According to r²SCAN, IrPt (P4/nmm) has an average volume per atom of 14.7 A^3/atom.

According to r2SCAN+rVV10, Ra2P2S6 (R-3m) has an average volume per atom of 25.7 A^3/atom.